First-principles data

Al6CuRuMo [No. 107] was studied in PBEsol, where its density of states within about 0.2 eV of the Fermi level equals 0.395 states/eV per atom.